Simulation summary

We ran rev-vdW-DF2 on the NiSi(010) surface step SiF2I(ad) → SiFI(ad) + F(ad) (Ni/Si-terminated, cell edges b < a < c) and found that its breaking Si-F bond distance at the TS is 2.16 Å, its TS imaginary mode frequency with a frozen slab (absolute value) is 77 cm-1, its Q_ads^TS (Bader, net) is -0.54 e and its E_ZPE(TS) − E_ZPE(IS) is -0.04 eV.